DFT results

V2AlC (P63/mmc), Ga migration by the vacancy mechanism, on Al's site, paired with a vacancy of Al by DFT-r2SCAN → μ(Ga) at the transition state 0 μ_B, saddle-point relaxation volume 0.5 Å3, minimum Ga-V distance at the transition state 2.68 angstrom, minimum Ga-Al distance at the transition state 2.83 angstrom